DFT results

Crystal, Space group, System, Functional, Remark, Result
Cs₂Rb₂BaSrTh₂O₈, P2, (001) face, "G0W0 from r2SCAN, with the vacuum from r2SCAN", about 1.5 eV more on a face of like energy, electron affinity χ at the G_0W_0 level -2.24 eV; G0W0 ionization potential of the most stable surface 3.03 eV
Rb4Gd2MgHfO8, Cmcm, -, an estimate of Ce³⁺'s light (r2SCAN+U ΔSCF and a learned potential's force constants), -, estimated Ce³⁺ Stokes shift 0.32 eV; estimated FWHM of each of the two Ce³⁺ emission bands at 300 K 245 meV
sodium copper aluminum telluride NaCuAl₂Te₄, I-4, -, r2SCAN+rVV10, -, average volume per atom 30.1 Å3/atom
Ni9Al6Si10, R-3m, "neutral Ni vacancy, Ni-rich", r2SCAN meta-GGA, -, defect formation enthalpy ΔHf 1.28 eV